Computed values

trigonal AlGeSe₃ [P3̄1m] | HSE06 | computed Eg^dir 2.54 eV
tetragonal MgAg₂GeS₄ [P4̄2m] | phonons at Γ and the response to a field (r²SCAN) | static dielectric constant used in AMSET 8.2 | effective polar optical phonon energy ħω_po 38 meV
triclinic Li₂Cs₂SiO₄ [P1̄] | r²SCAN, Reuss's bound at 300 K | bulk modulus in the Reuss approximation at room temperature from the r2SCAN meta-GGA 36.7 GPa
orthorhombic MoRbSbO₆ [Imma] | r2SCAN | volume per atom 15.0 Å³/atom
tetragonal cesium thallium manganese chloride (CsTlMnCl₄) [P4/nmm] | r²SCAN+U | bulk modulus K 23 GPa
orthorhombic cadmium zinc selenide (Cd₂ZnSe₃) [Imm2] | r2SCAN | high-frequency dielectric constant ε∞ used in the polaron model 6.55 | total (electronic + ionic) dielectric constant used for polaron modeling 10.0
tetragonal copper gallium tin selenide (CuGaSnSe₄) [I4̄] | DD-RSH-CAM with spin-orbit coupling | computed Eg^dir − Eg (DD-RSH-CAM) 0.00 eV
TiSb12O20 [I23] | r²SCANh | net spin moment 0.00 μB/atom